Simulation summary

Task: estimate the revPBE result for HfMoN₂F₂ (space group P4̄m2, No. 115).
Answer: magnetic moment 0.33 μB per atom